Relaxed structures from a DFT study of these cases:
- HfCl4 adsorbed on Si(110), with one H on each top Si atom
- the reaction Si-H* + HfCl4 → Si-Cl* + HfHCl3 on Si(110), with one H on each top Si atom
- the reaction Si-H* + HfCl4 → Si-HfCl3* + HCl on Si(110), with one H on each top Si atom

They can include metastable forms and reference structures, such as a clean host or a free molecule. Learned potentials proposed many of the starting structures, and made any amorphous part.

A slab (Cl4H24HfSi60), relaxed in r2SCAN+rVV10 with the first 24 atoms held:
89
Lattice="11.531 0 0 0 10.8715 0 0 0 27.5" pbc="T T F"
H 0 0.874 6
H 3.844 0.874 6
H 7.687 0.874 6
H 1.922 3.203 6
H 5.766 3.203 6
H 9.609 3.203 6
H 0 6.31 6
H 3.844 6.31 6
H 7.687 6.31 6
H 1.922 8.639 6
H 5.766 8.639 6
H 9.609 8.639 6
Si 0 0 7.214
Si 3.844 0 7.214
Si 7.687 0 7.214
Si 1.922 4.077 7.214
Si 5.766 4.077 7.214
Si 9.609 4.077 7.214
Si 0 5.436 7.214
Si 3.844 5.436 7.214
Si 7.687 5.436 7.214
Si 1.922 9.513 7.214
Si 5.766 9.513 7.214
Si 9.609 9.513 7.214
Si 0 1.359 9.13
Si 3.844 1.359 9.128
Si 7.688 1.359 9.129
Si 1.922 2.717 9.128
Si 5.766 2.717 9.128
Si 9.61 2.717 9.129
Si 0 6.796 9.128
Si 3.843 6.795 9.128
Si 7.687 6.795 9.129
Si 1.922 8.154 9.128
Si 5.766 8.155 9.13
Si 9.609 8.155 9.128
Si 3.843 0.002 11.05
Si 7.688 0.003 11.05
Si 1.92 4.075 11.049
Si 5.765 4.076 11.047
Si 9.61 4.075 11.049
Si 0 5.434 11.046
Si 3.843 5.433 11.046
Si 7.688 5.433 11.046
Si 1.922 9.515 11.045
Si 5.766 9.515 11.05
Si 9.61 9.515 11.045
Si 0 0.003 11.054
Si 0 1.353 12.985
Si 3.843 1.363 12.97
Si 7.689 1.363 12.97
Si 1.918 2.723 12.974
Si 5.766 2.72 12.968
Si 9.613 2.722 12.975
Si 0 6.797 12.963
Si 3.844 6.792 12.963
Si 7.687 6.792 12.964
Si 1.924 8.153 12.961
Si 5.765 8.153 12.968
Si 9.607 8.153 12.961
Si 1.925 4.091 14.89
Si 5.766 4.086 14.88
Si 9.605 4.09 14.89
Si 0 5.431 14.875
Si 3.848 5.433 14.88
Si 7.683 5.434 14.881
Si 1.931 9.511 14.875
Si 5.766 9.521 14.878
Si 9.601 9.511 14.876
Si 0 10.845 14.896
Si 3.845 10.863 14.877
Si 7.687 10.864 14.878
H 0 0.844 16.111
H 3.841 0.862 16.093
H 7.691 0.862 16.094
H 1.919 3.202 16.09
H 5.765 3.213 16.094
H 9.611 3.201 16.091
H -0.001 6.339 16.073
H 3.863 6.321 16.082
H 7.669 6.321 16.083
H 1.96 8.618 16.072
H 5.766 8.65 16.093
H 9.571 8.617 16.072
Cl 11.527 8.731 18.419
Cl 1.915 5.437 18.467
Cl 9.619 5.43 18.469
Hf 0 6.538 19.127
Cl 0.002 6.572 21.424

A slab (Cl4H24HfSi60), relaxed in r2SCAN+rVV10 with the first 24 atoms held:
89
Lattice="11.531 0 0 0 10.8715 0 0 0 27.5" pbc="T T F"
H 0 0.874 6
H 3.844 0.874 6
H 7.687 0.874 6
H 1.922 3.203 6
H 5.766 3.203 6
H 9.609 3.203 6
H 0 6.31 6
H 3.844 6.31 6
H 7.687 6.31 6
H 1.922 8.639 6
H 5.766 8.639 6
H 9.609 8.639 6
Si 0 0 7.214
Si 3.844 0 7.214
Si 7.687 0 7.214
Si 1.922 4.077 7.214
Si 5.766 4.077 7.214
Si 9.609 4.077 7.214
Si 0 5.436 7.214
Si 3.844 5.436 7.214
Si 7.687 5.436 7.214
Si 1.922 9.513 7.214
Si 5.766 9.513 7.214
Si 9.609 9.513 7.214
Si 0 1.359 9.128
Si 3.844 1.359 9.128
Si 7.687 1.359 9.129
Si 1.922 2.717 9.127
Si 5.766 2.718 9.131
Si 9.609 2.717 9.128
Si 0 6.796 9.129
Si 3.844 6.795 9.128
Si 7.687 6.795 9.128
Si 1.922 8.154 9.129
Si 5.766 8.154 9.129
Si 9.608 8.154 9.129
Si 0 -0.001 11.047
Si 3.846 0.002 11.049
Si 7.685 0.002 11.049
Si 1.921 4.076 11.046
Si 9.609 4.076 11.046
Si 0 5.436 11.047
Si 3.843 5.435 11.045
Si 7.688 5.435 11.045
Si 1.923 9.515 11.048
Si 5.765 9.512 11.049
Si 9.608 9.514 11.048
Si 5.765 4.077 11.052
Si 0 1.356 12.967
Si 3.845 1.36 12.971
Si 7.686 1.36 12.97
Si 1.921 2.716 12.964
Si 5.765 2.723 12.979
Si 9.61 2.716 12.964
Si 0 6.796 12.966
Si 3.841 6.794 12.963
Si 7.69 6.794 12.963
Si 1.921 8.156 12.967
Si 5.765 8.15 12.968
Si 9.61 8.155 12.968
Si 1.917 4.08 14.874
Si 5.765 4.111 14.884
Si 9.614 4.08 14.875
Si 0 5.428 14.875
Si 3.829 5.435 14.878
Si 7.701 5.434 14.879
Si 1.921 9.521 14.88
Si 5.766 9.516 14.88
Si 9.609 9.521 14.88
Si 0 10.864 14.88
Si 3.845 10.86 14.878
Si 7.686 10.861 14.878
H 0 0.868 16.092
H 3.848 0.866 16.089
H 7.682 0.866 16.089
H 1.912 3.204 16.084
H 5.764 3.236 16.104
H 9.62 3.203 16.084
H 0 6.299 16.09
H 3.806 6.323 16.078
H 7.724 6.323 16.079
H 1.921 8.646 16.093
H 5.766 8.64 16.092
H 9.609 8.646 16.093
Cl 5.762 5.938 18.431
Cl 3.855 2.661 18.54
Cl 7.682 2.669 18.536
Hf 5.767 3.766 19.198
Cl 5.769 3.84 21.495

A slab (Cl4H24HfSi60), relaxed in r2SCAN+rVV10 with the first 24 atoms held:
89
Lattice="11.531 0 0 0 10.8715 0 0 0 27.5" pbc="T T F"
H 0 0.874 6
H 3.844 0.874 6
H 7.687 0.874 6
H 1.922 3.203 6
H 5.766 3.203 6
H 9.609 3.203 6
H 0 6.31 6
H 3.844 6.31 6
H 7.687 6.31 6
H 1.922 8.639 6
H 5.766 8.639 6
H 9.609 8.639 6
Si 0 0 7.214
Si 3.844 0 7.214
Si 7.687 0 7.214
Si 1.922 4.077 7.214
Si 5.766 4.077 7.214
Si 9.609 4.077 7.214
Si 0 5.436 7.214
Si 3.844 5.436 7.214
Si 7.687 5.436 7.214
Si 1.922 9.513 7.214
Si 5.766 9.513 7.214
Si 9.609 9.513 7.214
Si 0 1.36 9.128
Si 3.844 1.359 9.131
Si 7.687 1.36 9.128
Si 1.922 2.718 9.129
Si 5.765 2.718 9.129
Si 9.609 2.718 9.129
Si 0.001 6.795 9.129
Si 3.844 6.795 9.129
Si 7.687 6.794 9.129
Si 1.922 8.154 9.128
Si 5.765 8.154 9.128
Si 9.609 8.153 9.129
Si -0.001 0.001 11.046
Si 7.687 0.001 11.046
Si 1.924 4.076 11.048
Si 5.764 4.076 11.049
Si 9.609 4.078 11.047
Si 0.001 5.434 11.048
Si 3.845 5.438 11.049
Si 7.687 5.435 11.049
Si 1.921 9.514 11.045
Si 5.766 9.514 11.047
Si 9.609 9.513 11.047
Si 3.843 0 11.052
Si -0.001 1.362 12.964
Si 3.843 1.354 12.978
Si 7.688 1.361 12.964
Si 1.923 2.718 12.97
Si 5.765 2.718 12.971
Si 9.609 2.721 12.967
Si 0 6.793 12.967
Si 3.844 6.799 12.968
Si 7.688 6.794 12.968
Si 1.919 8.155 12.962
Si 5.768 8.156 12.966
Si 9.609 8.153 12.966
Si 1.923 4.087 14.878
Si 5.764 4.087 14.879
Si 9.61 4.085 14.88
Si 0 5.428 14.879
Si 3.844 5.432 14.879
Si 7.688 5.427 14.88
Si 1.908 9.514 14.877
Si 5.779 9.517 14.881
Si 9.61 9.521 14.875
Si 3.842 10.839 14.884
Si 7.693 10.869 14.873
Si 11.527 10.869 14.874
H 3.839 0.843 16.102
H 7.703 0.876 16.081
H 11.524 0.872 16.085
H 1.927 3.211 16.088
H 5.759 3.211 16.09
H 9.61 3.209 16.092
H 0.001 6.302 16.092
H 3.843 6.307 16.092
H 7.688 6.302 16.093
H 1.884 8.625 16.077
H 5.8 8.631 16.084
H 9.609 8.651 16.09
Cl 3.806 9.005 18.432
Cl 5.804 1.348 18.512
Cl 1.977 1.453 18.546
Hf 3.866 0.305 19.197
Cl 3.885 0.238 21.494

A slab (Cl4H24HfSi60), relaxed in r2SCAN+rVV10 with the first 24 atoms held:
89
Lattice="11.531 0 0 0 10.8715 0 0 0 27.5" pbc="T T F"
H 0 0.874 6
H 3.844 0.874 6
H 7.687 0.874 6
H 1.922 3.203 6
H 5.766 3.203 6
H 9.609 3.203 6
H 0 6.31 6
H 3.844 6.31 6
H 7.687 6.31 6
H 1.922 8.639 6
H 5.766 8.639 6
H 9.609 8.639 6
Si 0 0 7.214
Si 3.844 0 7.214
Si 7.687 0 7.214
Si 1.922 4.077 7.214
Si 5.766 4.077 7.214
Si 9.609 4.077 7.214
Si 0 5.436 7.214
Si 3.844 5.436 7.214
Si 7.687 5.436 7.214
Si 1.922 9.513 7.214
Si 5.766 9.513 7.214
Si 9.609 9.513 7.214
Si 0 1.36 9.128
Si 3.844 1.36 9.128
Si 7.687 1.36 9.128
Si 1.922 2.718 9.129
Si 5.766 2.718 9.129
Si 9.609 2.718 9.129
Si 0 6.795 9.129
Si 3.844 6.795 9.129
Si 7.687 6.795 9.129
Si 1.922 8.154 9.128
Si 5.766 8.153 9.128
Si 9.609 8.153 9.127
Si 0.001 0.001 11.048
Si 3.844 0.002 11.048
Si 7.687 0.001 11.048
Si 1.921 4.077 11.049
Si 5.766 4.077 11.048
Si 9.609 4.075 11.049
Si -0.001 5.435 11.049
Si 3.844 5.434 11.047
Si 7.688 5.435 11.049
Si 1.922 9.514 11.045
Si 5.765 9.514 11.045
Si 9.609 9.515 11.043
Si 0.001 1.357 12.971
Si 3.844 1.361 12.969
Si 7.686 1.357 12.971
Si 1.921 2.72 12.97
Si 5.766 2.72 12.97
Si 9.609 2.717 12.971
Si 0 6.796 12.968
Si 3.844 6.793 12.966
Si 7.687 6.796 12.968
Si 1.923 8.153 12.963
Si 5.764 8.154 12.963
Si 9.609 8.155 12.96
Si 1.92 4.088 14.881
Si 5.767 4.088 14.881
Si 9.609 4.088 14.879
Si -0.001 5.433 14.881
Si 3.844 5.429 14.88
Si 7.688 5.432 14.881
Si 1.927 9.514 14.875
Si 5.761 9.515 14.876
Si 9.609 9.525 14.869
Si 0.007 10.859 14.882
Si 3.844 10.862 14.877
Si 7.681 10.859 14.882
H 0.014 0.864 16.092
H 3.843 0.861 16.093
H 7.675 0.865 16.092
H 1.919 3.214 16.094
H 5.768 3.214 16.094
H 9.609 3.213 16.091
H 3.844 6.305 16.092
H 7.69 6.309 16.093
H 11.528 6.31 16.093
H 1.938 8.631 16.08
H 5.75 8.631 16.081
H 9.608 8.63 16.067
Cl 9.622 1.334 18.561
Cl 11.506 8.946 18.555
Cl 7.708 8.964 18.565
Hf 9.614 10.028 19.302
Cl 9.619 10.03 21.6

A slab (Cl4H24HfSi60), relaxed in r2SCAN+rVV10 with the first 24 atoms held:
89
Lattice="11.531 0 0 0 10.8715 0 0 0 27.5" pbc="T T F"
H 0 0.874 6
H 3.844 0.874 6
H 7.687 0.874 6
H 1.922 3.203 6
H 5.766 3.203 6
H 9.609 3.203 6
H 0 6.31 6
H 3.844 6.31 6
H 7.687 6.31 6
H 1.922 8.639 6
H 5.766 8.639 6
H 9.609 8.639 6
Si 0 0 7.214
Si 3.844 0 7.214
Si 7.687 0 7.214
Si 1.922 4.077 7.214
Si 5.766 4.077 7.214
Si 9.609 4.077 7.214
Si 0 5.436 7.214
Si 3.844 5.436 7.214
Si 7.687 5.436 7.214
Si 1.922 9.513 7.214
Si 5.766 9.513 7.214
Si 9.609 9.513 7.214
Si 0 1.36 9.128
Si 3.844 1.359 9.128
Si 7.687 1.359 9.128
Si 1.922 2.718 9.128
Si 5.766 2.719 9.13
Si 9.609 2.718 9.128
Si 0 6.794 9.13
Si 3.844 6.795 9.129
Si 7.687 6.795 9.129
Si 1.922 8.153 9.128
Si 5.766 8.153 9.128
Si 9.609 8.153 9.128
Si 0 -0.001 11.046
Si 1.921 4.078 11.045
Si 5.765 4.078 11.05
Si 9.609 4.078 11.045
Si 3.843 5.437 11.049
Si 7.688 5.437 11.05
Si 1.921 9.511 11.047
Si 5.765 9.512 11.047
Si 9.61 9.511 11.047
Si 3.843 10.87 11.046
Si 7.688 10.87 11.046
Si 0 5.437 11.052
Si 0 1.36 12.965
Si 3.844 1.356 12.965
Si 7.687 1.356 12.965
Si 1.924 2.717 12.962
Si 5.765 2.717 12.968
Si 9.607 2.716 12.962
Si 0 6.789 12.979
Si 3.842 6.799 12.968
Si 7.688 6.799 12.969
Si 1.918 8.157 12.97
Si 5.765 8.156 12.967
Si 9.612 8.157 12.97
Si 1.929 4.078 14.875
Si 5.765 4.086 14.878
Si 9.602 4.077 14.875
Si 0 5.412 14.89
Si 3.843 5.429 14.876
Si 7.688 5.428 14.877
Si 1.925 9.521 14.887
Si 5.765 9.52 14.879
Si 9.605 9.521 14.886
Si -0.001 10.861 14.875
Si 3.846 10.866 14.88
Si 7.684 10.866 14.88
H -0.001 0.89 16.079
H 3.857 0.879 16.084
H 7.673 0.879 16.084
H 1.955 3.188 16.074
H 5.763 3.216 16.095
H 9.575 3.186 16.074
H -0.001 6.292 16.098
H 3.838 6.298 16.093
H 7.695 6.295 16.096
H 1.916 8.637 16.09
H 5.765 8.645 16.091
H 9.613 8.636 16.089
Cl 0.002 3.159 18.409
Cl 1.913 10.727 18.459
Cl 9.615 10.736 18.455
Hf 0 0.965 19.113
Cl 11.53 0.998 21.409

A slab (Cl3H23HfSi60), relaxed in r2SCAN+rVV10 with the first 24 atoms held:
87
Lattice="11.531 0 0 0 10.8715 0 0 0 27.5" pbc="T T F"
H 0 0.874 6
H 3.844 0.874 6
H 7.687 0.874 6
H 1.922 3.203 6
H 5.766 3.203 6
H 9.609 3.203 6
H 0 6.31 6
H 3.844 6.31 6
H 7.687 6.31 6
H 1.922 8.639 6
H 5.766 8.639 6
H 9.609 8.639 6
Si 0 0 7.214
Si 3.844 0 7.214
Si 7.687 0 7.214
Si 1.922 4.077 7.214
Si 5.766 4.077 7.214
Si 9.609 4.077 7.214
Si 0 5.436 7.214
Si 3.844 5.436 7.214
Si 7.687 5.436 7.214
Si 1.922 9.513 7.214
Si 5.766 9.513 7.214
Si 9.609 9.513 7.214
Si 0 1.36 9.126
Si 3.846 1.362 9.128
Si 7.685 1.362 9.128
Si 1.922 2.716 9.125
Si 5.765 2.723 9.142
Si 9.608 2.717 9.125
Si 0 6.797 9.128
Si 3.846 6.793 9.128
Si 7.685 6.793 9.128
Si 1.924 8.154 9.129
Si 5.765 8.154 9.128
Si 9.607 8.154 9.129
Si 0 0.002 11.043
Si 3.848 0.007 11.048
Si 7.683 0.007 11.048
Si 1.921 4.073 11.043
Si 9.609 4.073 11.043
Si 0 5.432 11.043
Si 3.844 5.43 11.045
Si 7.687 5.43 11.045
Si 1.924 9.52 11.045
Si 5.765 9.516 11.044
Si 9.607 9.52 11.045
Si 5.765 4.07 11.081
Si 3.838 6.802 12.95
Si 0 1.354 12.966
Si 3.842 1.354 12.978
Si 7.688 1.354 12.979
Si 1.92 2.713 12.962
Si 5.765 2.715 13.024
Si 9.611 2.714 12.962
Si 0 6.798 12.955
Si 7.692 6.801 12.95
Si 1.918 8.159 12.96
Si 5.765 8.15 12.957
Si 9.613 8.159 12.961
Si 1.918 4.088 14.861
Si 9.612 4.088 14.861
Si 0 5.435 14.863
Si 3.841 5.437 14.858
Si 7.69 5.437 14.859
Si 1.916 9.512 14.88
Si 5.765 9.501 14.874
Si 9.614 9.512 14.88
Si 3.843 10.842 14.875
Si 7.687 10.842 14.876
Si 0 10.862 14.88
Si 5.765 4.066 14.969
H 3.85 0.843 16.086
H 7.679 0.843 16.087
H -0.001 0.867 16.091
H 1.907 3.213 16.071
H 9.625 3.213 16.071
H -0.001 6.304 16.08
H 3.784 6.326 16.059
H 7.746 6.326 16.06
H 1.914 8.633 16.088
H 5.765 8.619 16.082
H 9.618 8.632 16.089
Hf 5.761 3.774 17.623
Cl 3.871 2.685 18.349
Cl 7.656 2.692 18.347
Cl 5.758 5.933 18.431

A slab (Cl3H23HfSi60), relaxed in r2SCAN+rVV10 with the first 24 atoms held:
87
Lattice="11.531 0 0 0 10.8715 0 0 0 27.5" pbc="T T F"
H 0 0.874 6
H 3.844 0.874 6
H 7.687 0.874 6
H 1.922 3.203 6
H 5.766 3.203 6
H 9.609 3.203 6
H 0 6.31 6
H 3.844 6.31 6
H 7.687 6.31 6
H 1.922 8.639 6
H 5.766 8.639 6
H 9.609 8.639 6
Si 0 0 7.214
Si 3.844 0 7.214
Si 7.687 0 7.214
Si 1.922 4.077 7.214
Si 5.766 4.077 7.214
Si 9.609 4.077 7.214
Si 0 5.436 7.214
Si 3.844 5.436 7.214
Si 7.687 5.436 7.214
Si 1.922 9.513 7.214
Si 5.766 9.513 7.214
Si 9.609 9.513 7.214
Si 0 1.358 9.13
Si 3.844 1.361 9.124
Si 7.686 1.361 9.124
Si 1.922 2.718 9.128
Si 5.766 2.721 9.138
Si 9.609 2.719 9.128
Si 0 6.797 9.127
Si 3.846 6.795 9.128
Si 7.686 6.794 9.128
Si 1.923 8.153 9.128
Si 5.765 8.154 9.13
Si 9.608 8.153 9.128
Si 1.923 4.082 11.044
Si 9.607 4.082 11.044
Si 0 5.437 11.043
Si 3.848 5.439 11.05
Si 7.682 5.439 11.05
Si 1.923 9.509 11.049
Si 9.608 9.509 11.049
Si 0 10.868 11.049
Si 3.844 10.87 11.036
Si 7.687 10.87 11.036
Si 5.765 4.075 11.069
Si 5.765 9.513 11.051
Si 3.838 1.361 12.947
Si 7.693 1.361 12.947
Si 0 1.362 12.965
Si 1.92 2.724 12.961
Si 5.765 2.71 12.998
Si 9.611 2.724 12.961
Si 0 6.791 12.964
Si 3.854 6.792 12.973
Si 7.677 6.792 12.974
Si 1.924 8.144 12.967
Si 9.606 8.145 12.968
Si 5.765 8.172 12.987
Si 3.821 0.004 14.855
Si 7.709 0.005 14.855
Si 1.927 4.088 14.874
Si 9.604 4.088 14.874
Si 0 5.427 14.876
Si 3.869 5.41 14.877
Si 7.662 5.409 14.878
Si 1.915 9.516 14.872
Si 9.614 9.516 14.873
Si 5.765 9.559 14.901
Si -0.001 10.865 14.875
Si 5.765 3.994 14.981
H 3.755 0.923 16.034
H 7.773 0.923 16.035
H -0.001 0.86 16.092
H 1.916 3.2 16.077
H 9.617 3.199 16.076
H -0.001 6.303 16.088
H 3.862 6.303 16.075
H 7.669 6.302 16.076
H 1.927 8.654 16.093
H 5.765 8.691 16.117
H 9.602 8.654 16.094
Hf 5.766 3.155 17.561
Cl 5.76 0.924 18.152
Cl 3.9 4.144 18.463
Cl 7.641 4.133 18.46
